DFT (r2SCAN) run on HfNbO4 [P-4m2], +1.5% uniaxial deformation along [100] finished: N(E) within ~0.2 eV of E_F = 0.663 states/eV per atom
DFT (LDA) run on HfWN2 [P-6m2] finished: N(E) within ~0.2 eV of E_F = 0.367 states/eV per atom, average band velocity magnitude at E_F = 2.872 10⁵ m/s
DFT-PBEsol run on MnPtCo2Ni4 [Pmm2] finished: N(E) within ~0.2 eV of E_F = 1.479 states/eV per atom, spin polarization near E_F = -22.97 %, max. atomic spin moment m_s = 2.779 μB
r2SCAN+rVV10 run on CdMgO2 [P4/nmm] finished: N(E) within ~0.2 eV of E_F = 0.093 states/eV per atom
revPBE run on HfN [P63/mmc], +2.4% uniaxial strain along [0001] finished: N(E) within ~0.2 eV of E_F = 0.296 states/eV per atom, energy relative to the unstrained structure = 9.950 meV per atom, uniaxial stress (tension positive) = 10.98 GPa
DFT-PBE run on Mn2PAs [Pmc2_1] finished: N(E) within ~0.2 eV of E_F = 0.524 states/eV per atom, spin polarization near E_F = -51.30 %, max. atomic spin moment m_s = 1.707 μB
WC run on BaCuSb [P6_3/mmc], pressurized to 1 GPa finished: N(E) within ~0.2 eV of E_F = 0.138 states/eV per atom
BLYP run on B2 HfIr [Pm-3m] (remark: doubtful) finished: N(E) within ~0.2 eV of E_F = 1.005 states/eV per atom, average band velocity magnitude at E_F = 5.046 10⁵ m/s
BLYP run on Sb (antimony) [Pm-3m] finished: N(E) within ~0.2 eV of E_F = 0.566 states/eV per atom, average band velocity magnitude at E_F = 14.64 10⁵ m/s
DFT-PBE run on LaNi2SnSi [I4mm] finished: N(E) within ~0.2 eV of E_F = 0.770 states/eV per atom
DFT (r2SCAN) run on FeCo2NiB4 [Pm], pressurized to 16 GPa (remark: doubtful) finished: N(E) within ~0.2 eV of E_F = 0.255 states/eV per atom, spin polarization near E_F = -11.98 %
DFT-PBEsol run on PdCoSi2 [Pmc2_1] finished: N(E) within ~0.2 eV of E_F = 0.295 states/eV per atom
DFT (r2SCAN) run on Pd2Ga [P-62m] finished: N(E) within ~0.2 eV of E_F = 0.438 states/eV per atom
DFT-PBEsol run on CoCuSn2 [P-6m2] finished: N(E) within ~0.2 eV of E_F = 0.723 states/eV per atom
DFT-PBEsol run on SnVN2 [R-3m] finished: N(E) within ~0.2 eV of E_F = 0.362 states/eV per atom, average band velocity magnitude at E_F = 4.620 10⁵ m/s
DFT (LDA) run on TaNbS2Se2, two-dimensional (2D) nanosheet, strained -0.8% along both in-plane axes finished: N(E) within ~0.2 eV of E_F = 0.535 states/eV per atom, energy relative to the unstrained structure = 1.726 meV per atom, mean in-plane stress (σ_xx + σ_yy)/2 (negative in compression) = -0.921 N/m
DFT-PBEsol run on SrHf5 [P2/m], +2.25% [010] uniaxial strain, lateral dimensions fixed finished: N(E) within ~0.2 eV of E_F = 1.233 states/eV per atom, energy relative to the unstrained structure = 4.813 meV per atom, uniaxial stress (tension positive) = 2.891 GPa
DFT-PBE run on MgAl2 [Cmcm] finished: N(E) within ~0.2 eV of E_F = 0.415 states/eV per atom
DFT-PBEsol run on TaNbN2 [P-6m2] finished: N(E) within ~0.2 eV of E_F = 0.073 states/eV per atom, G_Hill = 242.7 GPa, Young's modulus E in the Hill approximation = 591.7 GPa, elastic tensor component C11 = 638.8 GPa, elastic tensor component C12 = 219.9 GPa, elastic tensor component C13 = 154.8 GPa
DFT-PBEsol run on TiCo2Be [Fm-3m] (remark: doubtful) finished: N(E) within ~0.2 eV of E_F = 0.174 states/eV per atom
DFT (r2SCAN) run on Ge2V2Te5 [P-3m1] finished: N(E) within ~0.2 eV of E_F = 0.655 states/eV per atom, spin polarization near E_F = 91.47 %, max. atomic spin moment m_s = 2.285 μB
AM05 run on Cu3Au-type InPt3 finished: N(E) within ~0.2 eV of E_F = 0.744 states/eV per atom, average band velocity magnitude at E_F = 3.967 10⁵ m/s
LAK run on ZnMn5Ir2 [Amm2] finished: N(E) within ~0.2 eV of E_F = 0.721 states/eV per atom, spin polarization near E_F = 1.69 %, max. atomic spin moment m_s = 3.688 μB
DFT (r2SCAN) run on L12 ScIn3, -1.5% equibiaxial strain in (111), other strain components zero (remark: doubtful) finished: N(E) within ~0.2 eV of E_F = 0.473 states/eV per atom, average band velocity magnitude at E_F = 6.020 10⁵ m/s